We ran LDA on Cr₃SnO₈ (chromium tin oxide) [C2/m] ((001) biaxial strain, ε = +2.25%) and found that its calculated band gap is 0.00 eV.
We ran HSE06@PBE on a 2D form of WTe₂ (tungsten telluride) (-0.8% in-plane uniaxial strain perpendicular to the shortest lattice vector) (remark: doubtful: the step to a band edge, which was taken from another method's bands, may not hold here) and found that its calculated band gap is 1.72 eV.
We ran r²SCAN on Cu₂CdSnO₄ (copper cadmium tin oxide) [I4mm] and found that its calculated band gap is 0.00 eV.
We ran PBE0@PBE on a sheet of Sb2S3 and found that its calculated band gap is 1.80 eV.
When GeSi9 [I-4] (-1.6% biaxial strain in the (001) plane) is calculated with PBEsol, the calculated band gap is 0.27 eV.
When FePtNi2 [Pmmm] is calculated with r²SCAN, the calculated band gap is 0.00 eV.
We ran LDA on NaCuBr₂ (sodium copper bromide) [P4/mmm] and found that its calculated band gap is 0.29 eV.
We ran LDA on Ca₂SnSb (calcium tin antimonide) [Amm2] ((010) biaxial strain, ε = +0.8%) and found that its calculated band gap is 0.00 eV.
We ran PBEsol on TeO2 [P43212] (+1.6% biaxial strain in the (001) plane, other dimensions held) and found that its calculated band gap is 2.64 eV. Experimentally, unstrained TeO2 (α, P41212) has an optical gap of 3.75 eV.
When Cd₃In₂GeO₈ [Cm] ((001) biaxial strain, ε = +1.5%) is calculated with PBE, the calculated band gap is 0.24 eV.
When CdI2-type MgI₂ is calculated with rSCAN, the calculated band gap is 4.02 eV.
When Pt3PdGeSi3 [Pm] (+4.5% biaxial strain in the (100) plane) is calculated with PW91, the calculated band gap is 0.00 eV.
When GdFe2Ge2 [I4/mmm] is calculated with PBEsol, the calculated band gap is 0.00 eV.
When Re₂WTiTe₈ (rhenium tungsten titanium telluride) [Pm] (at p = 0.5 GPa) is calculated with LDA, the calculated band gap is 0.00 eV.
When CuSbTe₂ [R3m] is calculated with LDA, the calculated band gap is 0.00 eV.
We ran LDA on LiCuClBr [R3m] and found that its calculated band gap is 1.19 eV.
When SnAsF [F4̄3m] is calculated with r²SCANh (remark: doubtful: the run may have ended in a false, metastable or unconverged electronic or spin state), the calculated band gap is 0.25 eV.
We ran HSEsol on YCN [C2/m] and found that its calculated band gap is 1.57 eV.
When W2Se3Te [P-3m1] (+5.4% shear strain between [1-100] and [11-20]) is calculated with HSE06@PBE, the calculated band gap is 1.06 eV.
We ran HSE06@PBE on ordered Cd₀.₅Zn₀.₅Te [P4̄m2] ((001) biaxial strain, ε = -1%) and found that its calculated band gap is 1.46 eV.
We ran PBEsol on ordered Hf₀.₂₅Zr₀.₇₅N [Cmmm] and found that its calculated band gap is 0.00 eV.
When a 2D form of Hf₂TiS₆ (hafnium titanium sulfide) (+1.5% equibiaxial in-plane strain) is calculated with PBE, the calculated band gap is 0.74 eV.
When a 2D form of GeSSe is calculated with PBEsol, the calculated band gap is 0.00 eV.
When HgCdZn₂O₄ (mercury cadmium zinc oxide) [P3m1] is calculated with PBE, the calculated band gap is 0.00 eV.